With HSE, we obtain for In2Ga3Al3As8 in P3m1 a ΔHf of -0.48 eV atom⁻¹.

Calculations on VMo2TaSe8 in P3m1 (uniaxial ε_[11-20] = +1.5%, ε⊥ = 0) with r2SCAN+rVV10 yield a DOS near EF (about ±0.4 eV) of 0.199 states/eV per atom, a spin polarization around the Fermi energy of -6.22 %, a maximum local spin moment of 1.161 μB, a strain energy per atom of 2.389 meV/atom and a uniaxial stress σ (positive in tension) of 2.366 GPa.

With PET-MAD-S 1.6+D3(BJ) (machine-learned potential), we obtain for XeC2O4F2 in C2/m (at 1.5 GPa) a cell volume per atom of 15.1 Å³ per atom.

Calculations on Fr9SbP2 in Immm with r²SCAN yield an electron effective mass m* of 0.11 mₑ.